HSE06 hybrid DFT gives Rb2NaCoF6 [Immm] a calculated band gap of 4.09 eV. r²SCAN+U+rVV10 predicts that CsIn2TiCl6 [C2/m] has a calculated band gap of 1.74 eV.